Simulation summary

SrZrO3/BiAl0.5Y0.5O3 on BiAl0.5Y0.5O3(001) / a dielectric-dependent hybrid + SOC / valence band offset (SrZrO$_3$ relative to BiAl$_{0.5}$Y$_{0.5}$O$_3$): -0.991 eV / computed band gap E$_g$ of SrZrO$_3$: 5.908 eV / computed band gap E$_g$ of BiAl$_{0.5}$Y$_{0.5}$O$_3$: 3.608 eV
ZnSeTe (62.5% Te)/InP heterojunction on InP(110) / HSE06 + SOC / valence band offset (ZnSe$_{0.375}$Te$_{0.625}$ relative to InP): 0.187 eV / computed band gap E$_g$ of ZnSe$_{0.375}$Te$_{0.625}$: 1.838 eV / computed band gap E$_g$ of InP: 1.384 eV
PbZrO$_3$/Ba$_{0.5}$Pb$_{0.5}$Zr$_{0.5}$Hf$_{0.5}$O$_3$ heterojunction on PbZrO$_3$(001) / a dielectric-dependent hybrid + SOC / valence band offset (PbZrO$_3$ relative to Ba$_{0.5}$Pb$_{0.5}$Zr$_{0.5}$Hf$_{0.5}$O$_3$): 0.342 eV / computed band gap E$_g$ of PbZrO$_3$: 3.495 eV / computed band gap E$_g$ of Ba$_{0.5}$Pb$_{0.5}$Zr$_{0.5}$Hf$_{0.5}$O$_3$: 4.385 eV
BiScO3/LaAl0.25Sc0.75O3 on K0.5Na0.5TaO3(001) / a dielectric-dependent hybrid + SOC / valence band offset (BiScO$_3$ relative to LaAl$_{0.25}$Sc$_{0.75}$O$_3$): 0.911 eV / computed band gap E$_g$ of BiScO$_3$: 3.610 eV / computed band gap E$_g$ of LaAl$_{0.25}$Sc$_{0.75}$O$_3$: 6.293 eV
Ge/Hg0.3125Zn0.6875S on GaAs(110) / HSE06 + SOC / valence band offset (Ge relative to Hg$_{0.3125}$Zn$_{0.6875}$S): 1.618 eV / computed band gap E$_g$ of Ge: 0.711 eV / computed band gap E$_g$ of Hg$_{0.3125}$Zn$_{0.6875}$S: 1.910 eV
PbZr$_{0.75}$Sn$_{0.25}$O$_3$/LaIn$_{0.25}$Lu$_{0.75}$O$_3$ heterojunction on PbZr$_{0.75}$Sn$_{0.25}$O$_3$(001) / a dielectric-dependent hybrid + SOC / valence band offset (PbZr$_{0.75}$Sn$_{0.25}$O$_3$ relative to LaIn$_{0.25}$Lu$_{0.75}$O$_3$): 0.350 eV / computed band gap E$_g$ of PbZr$_{0.75}$Sn$_{0.25}$O$_3$: 3.600 eV / computed band gap E$_g$ of LaIn$_{0.25}$Lu$_{0.75}$O$_3$: 6.040 eV
InGaAs (12.5% In)/Ge heterojunction on GaAs(110) / HSE06 + SOC / valence band offset (In$_{0.125}$Ga$_{0.875}$As relative to Ge): -0.499 eV / computed band gap E$_g$ of In$_{0.125}$Ga$_{0.875}$As: 1.108 eV / computed band gap E$_g$ of Ge: 0.711 eV
La$_{0.5}$Bi$_{0.5}$ScO$_3$/PbSn$_{0.25}$Ti$_{0.75}$O$_3$ heterojunction on PbSn$_{0.25}$Ti$_{0.75}$O$_3$(001) / a dielectric-dependent hybrid + SOC / valence band offset (La$_{0.5}$Bi$_{0.5}$ScO$_3$ relative to PbSn$_{0.25}$Ti$_{0.75}$O$_3$): -0.054 eV / computed band gap E$_g$ of La$_{0.5}$Bi$_{0.5}$ScO$_3$: 3.793 eV / computed band gap E$_g$ of PbSn$_{0.25}$Ti$_{0.75}$O$_3$: 2.601 eV
CaSn$_{0.25}$Ti$_{0.75}$O$_3$/KNbO$_3$ heterojunction on GdScO$_3$(001) / a dielectric-dependent hybrid + SOC / valence band offset (CaSn$_{0.25}$Ti$_{0.75}$O$_3$ relative to KNbO$_3$): -0.215 eV / computed band gap E$_g$ of CaSn$_{0.25}$Ti$_{0.75}$O$_3$: 4.109 eV / computed band gap E$_g$ of KNbO$_3$: 2.932 eV
KSbO3/KTaO3 on SrTiO3(001) / a dielectric-dependent hybrid + SOC / valence band offset (KSbO$_3$ relative to KTaO$_3$): -0.160 eV / computed band gap E$_g$ of KSbO$_3$: 1.436 eV / computed band gap E$_g$ of KTaO$_3$: 3.854 eV
In$_{0.25}$Ga$_{0.75}$P$_{0.375}$Sb$_{0.625}$/AlPSb (68.75% Sb) heterojunction on AlP$_{0.3125}$Sb$_{0.6875}$(110) / HSE06 + SOC / valence band offset (In$_{0.25}$Ga$_{0.75}$P$_{0.375}$Sb$_{0.625}$ relative to AlP$_{0.3125}$Sb$_{0.6875}$): 0.367 eV / computed band gap E$_g$ of AlP$_{0.3125}$Sb$_{0.6875}$: 1.377 eV
CaTiO3/CaZr0.5Ti0.5O3 on CaZr0.5Ti0.5O3(001) / a dielectric-dependent hybrid + SOC / valence band offset (CaTiO$_3$ relative to CaZr$_{0.5}$Ti$_{0.5}$O$_3$): 0.373 eV / computed band gap E$_g$ of CaTiO$_3$: 3.821 eV / computed band gap E$_g$ of CaZr$_{0.5}$Ti$_{0.5}$O$_3$: 4.841 eV
NaTaO$_3$/La$_{0.5}$Y$_{0.5}$GaO$_3$ heterojunction on SrTiO$_3$(001) / a dielectric-dependent hybrid + SOC / valence band offset (NaTaO$_3$ relative to La$_{0.5}$Y$_{0.5}$GaO$_3$): -0.146 eV / computed band gap E$_g$ of NaTaO$_3$: 4.452 eV / computed band gap E$_g$ of La$_{0.5}$Y$_{0.5}$GaO$_3$: 5.928 eV
Ba0.5Pb0.5Hf0.25Sn0.75O3/Sr0.5Pb0.5Sn0.75Ti0.25O3 on Sr0.5Pb0.5Sn0.75Ti0.25O3(001) / a dielectric-dependent hybrid + SOC / valence band offset (Ba$_{0.5}$Pb$_{0.5}$Hf$_{0.25}$Sn$_{0.75}$O$_3$ relative to Sr$_{0.5}$Pb$_{0.5}$Sn$_{0.75}$Ti$_{0.25}$O$_3$): -0.389 eV / computed band gap E$_g$ of Ba$_{0.5}$Pb$_{0.5}$Hf$_{0.25}$Sn$_{0.75}$O$_3$: 4.287 eV / computed band gap E$_g$ of Sr$_{0.5}$Pb$_{0.5}$Sn$_{0.75}$Ti$_{0.25}$O$_3$: 3.965 eV
AlN/AlGaN (81.25% Al) heterojunction on Al$_{0.8125}$Ga$_{0.1875}$N(0001) / HSE06 + SOC (remark: this method failed a lab check: barrier for holes) / valence band offset (AlN relative to Al$_{0.8125}$Ga$_{0.1875}$N): -0.080 eV
NaTaO3/K0.5Na0.5NbO3 on K0.5Na0.5NbO3(001) / a dielectric-dependent hybrid + SOC / valence band offset (NaTaO$_3$ relative to K$_{0.5}$Na$_{0.5}$NbO$_3$): -0.269 eV / computed band gap E$_g$ of NaTaO$_3$: 4.272 eV / computed band gap E$_g$ of K$_{0.5}$Na$_{0.5}$NbO$_3$: 3.067 eV